[r²SCAN] Fe2P (P-62m): C33 = 342 GPa, C44 = 128 GPa, C66 = 115 GPa
[DFT-LDA] AlAs: C33 = 112 GPa, C44 = 53.8 GPa, C66 = 53.8 GPa [measured: C44 = 59.5 GPa (zinc blende, 300 K)]